Calculated properties

r2SCAN+rVV10 predicts that Ti₃InN(110)/cubic CdS(110) has a smallest cross-interface atomic separation of 2.35 Å and an interface dipole potential of -1.14 eV.